Computed values

When N (interstitial) at the TiSi2(001)∥TiN(111) coincidence interface (Strukturbericht C54 TiSi2, Ti-terminated TiN) (interfacial area of 1.38 nm² per solute, 7:19 surface-cell matching, rotated 4.2°, strains of -3.1% and -3.6% applied to TiN, a the shortest and c the longest lattice axis) is calculated with r2SCAN (remark: not checked against measurements; an idealized interface, with no sites tried inside the TiN; may not be fully relaxed; the host has moments that may be an artifact; the interface was relaxed in a higher electronic state; the conductor would break within itself first), the E_seg,FS (interstitial site in bulk TiSi2, solute on the TiSi2 fracture surface, negative if favourable) is -2.46 eV.
We ran r2SCAN+rVV10 on interstitial O at the coincidence interface of C54 TiSi2(001) with two sheets of graphene (one solute atom per 0.59 nm², matched at 1:4 surface cells, rotated by 0.1°, graphene strained by -2.8% and -3.4%, with a the shortest axis and c the longest) (remark: not checked against measurements; an idealized interface, with no sites tried inside the graphene) and found that its E_seg,FS (interstitial site in bulk TiSi2, solute on the TiSi2 fracture surface, negative if favourable) is -2.98 eV.